r2SCAN+rVV10 gives GeMgRu (P4/nmm, no. 129) a shear modulus G of 54 GPa and a Young's modulus of 139 GPa. r2SCAN gives CsInF3 (Fm-3m) a shear modulus G of 13 GPa and a Young's modulus of 34 GPa. r2SCAN predicts that NiSiSr2 (R3m, no. 160) has a shear modulus G of 10 GPa and a Young's modulus of 27 GPa. r2SCAN+rVV10 predicts that Rh3SrZn2 (P6/mmm, no. 191) has a shear modulus G of 56 GPa and a Young's modulus of 148 GPa.